DFT results

Within B3LYP-D4/C-PCM, the first intermediate in the aqueous oxidation of the Si-Sn bond of SiH2(OH)-SnH3 (a cluster model of SiGeSn) by HO2⁻ (3 further explicit waters, etchant at 1 mol/L, multistep oxidation; at this point: adduct) is found to have a Si-Sn distance (bond to the leaving group) of 2.633 Å.
transition state 2 of the aqueous-phase Si(OH)3-SnH3 + HF reaction (Si–Sn scission, cluster model of SiGeSn) (3 further explicit waters, etchant at 1 mol/L, associative path; at this point: Si-Sn breaks) was studied in B3LYP-D4/C-PCM, where its Si-Sn distance (bond to the leaving group) equals 3.057 Å and its magnitude of the imaginary frequency equals 93 cm-1.
the first intermediate in the aqueous oxidation of the Si-Sn bond of Si(OH)3-SnH3 (a cluster model of SiGeSn) by H2O2 (3 further explicit waters, etchant at 1 mol/L, multistep oxidation; at this point: adduct) was studied in B3LYP-D4/C-PCM, where its Si-Sn distance (bond to the leaving group) equals 2.587 Å.
Within B3LYP-D4/C-PCM, the first-formed intermediate in the aqueous reaction of HF with the SiGeSn model cluster SiF3-SnH3 that cleaves the silicon–tin bond (3 further explicit waters, etchant at 1 mol/L, associative path; at this point: adduct) is found to have a Si-Sn distance (bond to the leaving group) of 2.586 Å.
Within B3LYP-D4/C-PCM, the third intermediate in the aqueous cleavage of the Si-Sn bond of Si(OH)3-SnH3 (a cluster model of SiGeSn) by water (3 further explicit waters, in pure water, associative path; at this point: with the bond broken and a new group on the center) is found to have a Si-Sn distance (bond to the leaving group) of 4.813 Å.
Within B3LYP-D4/C-PCM, the second TS in the Si-Sn bond-breaking reaction of the SiGeSn model cluster Si(OH)3-SnH3 with OH⁻(aq) (3 further explicit waters, etchant at 1 mol/L, associative path; at this point: Si-Sn breaks) is found to have a Si-Sn distance (bond to the leaving group) of 2.882 Å and a magnitude of the imaginary frequency of 134 cm-1.
the intermediate in the aqueous cleavage of the Si-Sn bond of SiH3-SnH3 (a cluster model of SiGeSn) by water (3 further explicit waters, in pure water, direct path with no adduct; at this point: with the bond broken and a new group on the center) was studied in B3LYP-D4/C-PCM, where its Si-Sn distance (bond to the leaving group) equals 5.296 Å, its Si-O distance (new bond) equals 1.668 Å and its angle between the new bond and the bond to the leaving group equals 34 degrees.
Within B3LYP-D4/C-PCM, the first transition state in the aqueous oxidation of the Si-Sn bond of SiH2(OH)-SnH3 (a cluster model of SiGeSn) by peracetic acid (3 further explicit waters, etchant at 1 mol/L, multistep oxidation; at this point: Si-O forms and 2 H transfers) is found to have a Si-Sn distance (bond to the leaving group) of 2.623 Å, a magnitude of the imaginary frequency of 477 cm-1, a Si-O distance (forming bond) of 1.970 Å and an angle between the forming bond and the bond to the leaving group of 80 degrees.